Calculated properties

At the r2SCAN level, N₃Sr₂V [Cmce] shows a mean Bader charge (Sr) of 1.50 e, a mean Bader charge (V) of 1.88 e and a mean Bader charge (N) of -1.63 e. At the r2SCAN level, La₄N₅Pr [Immm] shows a nearest neighbours (Pr–N) of 2.63 Å and a nearest neighbours (La–N) of 2.64 Å. At the r2SCAN level, As₄OsSi₄ [P1] shows an electron mass (at 18° from [101]) of 0.30 m_e, an electron mass (at 6° from [11−1]) of 0.52 m_e and an electron mass (at 13° from [1−10]) of 0.73 m_e. At the r2SCAN+U level, F₃Mn₈O₁₃ [P1] shows a magnetisation of 1.33 T and a spin polarisation at Fermi level of 100 %. According to r2SCAN, La₄Ni₃Pb₄ [R3] has a states at Fermi level with spin-orbit coupling of 0.68 per eV per atom. At the r2SCAN level, HfIrRuZr [F4̄3m] shows a states at Fermi level with spin-orbit coupling of 0.52 per eV per atom and a cohesive energy with spin-orbit coupling of 6.87 eV/atom. At the r2SCAN+U+rVV10 level, FeOF [Pmmn] shows a formation energy of -2.06 eV/atom. According to r2SCAN, Fe₂Pt [Immm] has a volume of 13.4 Å³/atom.